Simulation summary

At the hybrid DFT (HSE06) level, tetragonal HfZr2N4 (space group I-42d) shows a calculated minimum direct energy gap of 1.64 eV. At the r2SCAN+rVV10 level, a (101) slab of triclinic B2P2H7F3 (space group P1) shows a γ_surf of 0.1 J/m².